DFT results

Calculations on the lithium-oxygen pair (Li_Ga–O_N) in alpha-gallium nitride (charge 0, spin 1/2, about Cs symmetry, nucleus: N with 4 Ga at 1.95 Å, 3.0 Å from the atom with the most spin) with HSE yield a principal component of A(¹⁴N) with the smallest absolute value of 1.12 MHz, an intermediate-magnitude principal value of the ¹⁴N hyperfine tensor of 1.17 MHz, a ¹⁴N hyperfine A-tensor eigenvalue with the largest absolute value of 8.99 MHz and a core spin-polarisation contribution to the ¹⁴N Fermi contact term of -2.52 MHz.
With HSE, we obtain for manganese on the boron site (Mn_B) in cubic boron nitride (charge 0, spin 2, about D2d symmetry, nucleus: N with 4 B at 1.54 to 1.57 Å, 3.99 Å from the atom with the most spin, mean of 4 alike) (remark: the ground state is unsure) a principal component of A(¹⁴N) with the smallest absolute value of 0.85 MHz, an intermediate-magnitude principal value of the ¹⁴N hyperfine tensor of 0.88 MHz, a ¹⁴N hyperfine A-tensor eigenvalue with the largest absolute value of 1.44 MHz and a core spin-polarisation contribution to the ¹⁴N Fermi contact term of -0.09 MHz.
Calculations on Be on Al's site next to Mg on Al's site in wurtzite AlN [P63mc] (charge -1, spin 1/2, about Cs symmetry, nucleus: N with 4 Al at 1.88 to 1.90 Å, 2.92 Å from the atom with the most spin, mean of 2 alike) with HSE yield a principal component of A(¹⁴N) with the smallest absolute value of -0.23 MHz, an intermediate-magnitude principal value of the ¹⁴N hyperfine tensor of -0.27 MHz, a ¹⁴N hyperfine A-tensor eigenvalue with the largest absolute value of 5.18 MHz and a core spin-polarisation contribution to the ¹⁴N Fermi contact term of -1.66 MHz.